{"formula": "PbSiO3", "sg": "Pm-3m", "case": "-1.5% biaxial strain in the (001) plane", "xc": "DFT-r2SCAN", "remark": "without LO-TO splitting", "highest phonon wavenumber at q = 0 (without LO–TO splitting) [cm⁻¹]": 598}
{"formula": "ZrP2O6F2", "sg": "P-3m1, no. 164", "xc": "DFT-PBEsol", "calculated lowest direct band-gap energy E_dir [eV]": 4.184}
{"formula": "Mn-Co-Al compound Mn2Co3Al", "sg": "Cmmm, no. 65", "xc": "MACE-MPA-0 (machine-learned potential)", "remark": "without LO-TO splitting", "highest phonon wavenumber at q = 0 (without LO–TO splitting) [cm⁻¹]": 359}
{"formula": "Zr-Co-Zn compound ZrCoZn", "sg": "Imma, no. 74", "xc": "WC", "density of states within about 0.2 eV of the Fermi energy [states/eV per atom]": 1.095}
{"formula": "Al4NPAs2", "sg": "P-42m", "case": "-1% biaxial strain in the (001) plane", "xc": "DFT-r2SCAN", "average volume per atom [Å^3/atom]": 18.2}
{"formula": "Ba3SrSbBr5", "sg": "Imm2, no. 44", "xc": "DFT-r2SCAN", "mass density [g/cm3]": 4.164, "mean nearest-neighbour distance [Å]": 3.226, "lattice constant a [Å]": 4.933, "b lattice parameter [Å]": 18.55, "avg. distance from Sr to its 6 NNs [Å]": 3.211, "avg. distance from Ba to its 6 NNs [Å]": 3.355}
{"formula": "LuAsS2", "sg": "Cm", "xc": "DFT-PBEsol", "average of the 6 shortest interatomic distances from the Lu site [Å]": 2.649}
{"formula": "Pt-Ni-Al compound PtNiAl2", "sg": "I-4m2, no. 119", "xc": "SevenNet-l3i5 (machine-learned potential)", "softest optical mode frequency at q = 0 (negative if unstable) [cm⁻¹]": 107.8}
{"formula": "BGa4P4Sb", "sg": "R3m", "xc": "DFT-PBEsol", "density of states within about 0.2 eV of the Fermi energy [states/eV per atom]": 0.122}
{"formula": "LaIrSiP", "sg": "P4/nmm, no. 129", "xc": "DFT-HSE06", "density of states within about 0.2 eV of the Fermi energy [states/eV per atom]": 0.277}
{"formula": "Ca2IrH5 (calcium iridium hydride)", "sg": "I4mm, no. 107", "xc": "SOGGA", "hole effective mass (harmonic mean over directions) [mₑ]": 0.976, "VRH shear modulus G [GPa]": 39.62, "E_Hill [GPa]": 96.06, "single-crystal elastic constant C11 [GPa]": 101.2, "single-crystal elastic constant C12 [GPa]": 36.39}
{"formula": "Sr2Ga2Si2PN5", "sg": "P1, no. 1", "case": "same cell size and shape as Sr2Al2Si2PN5", "xc": "DFT-r2SCAN", "total (electronic + ionic) dielectric constant": 13.1}
{"formula": "Cu-In compound Cu3In", "sg": "Pm-3m, no. 221", "xc": "DFT-PBEsol", "average volume per atom [Å^3/atom]": 13.6}
{"formula": "A15 V3Au", "case": "biaxially strained by +1.6% in the (110) plane", "xc": "PET-MAD-S 1.6 (machine-learned potential)", "remark": "without LO-TO splitting", "highest phonon wavenumber at q = 0 (without LO–TO splitting) [cm⁻¹]": 241}
{"formula": "Mo-Cu-Al compound Mo4CuAl3", "sg": "P3m1, no. 156", "case": "same cell size and shape as Ti4CuAl3", "xc": "BLYP", "density of states within about 0.2 eV of the Fermi energy [states/eV per atom]": 0.900}
{"formula": "SrPtCuZn", "sg": "R3m", "xc": "DFT-PBEsol", "softest optical mode frequency at q = 0 (negative if unstable) [cm⁻¹]": 69.84}